First-principles data

When Hg2NpO4 (space group No. 2) is calculated with r²SCAN+rVV10, the field gradient Vzz (Hg) is -51.0 ×10²¹ V/m², the field gradient's asymmetry (Hg) is 0.22, the quadrupole coupling size (Hg) is 477 MHz and the highest NQR line (Hg) is 240 MHz.

We ran DFT-r2SCAN on HfIrTi4 (space group No. 12) and found that its field gradient Vzz (Hf) is 13.1 ×10²¹ V/m², its field gradient's asymmetry (Hf) is 0.53, its quadrupole coupling size (Hf) is 1064 MHz, its highest NQR line (Hf) is 221 MHz, its field gradient Vzz (Ir) is -7.09 ×10²¹ V/m² and its field gradient's asymmetry (Ir) is 0.63.

We ran DFT-r2SCAN on the 197Au Mössbauer parameters of AuBa2Sn2 (space group No. 12) and found that its quadrupole splitting (Au) is 4.23 mm/s, its field gradient Vzz (Au) is 39.6 ×10²¹ V/m² and its field gradient's asymmetry (Au) is 0.21.

We ran r²SCAN+SOC on CaFe2Ga9 (space group No. 191) and found that its magnetic anisotropy constant is 0.027 MJ/m³ and its magnetic anisotropy energy is 0.017 meV per magnetic atom.